DFT results

PET-OMAD-S (machine-learned potential) run on In4GaP3Sb2 (R3m, no. 160), under biaxial strain of +1.6% in the (11-20) plane, other dimensions fixed finished: lowest optical phonon at the zone centre (negative if imaginary) = 21.65 cm⁻¹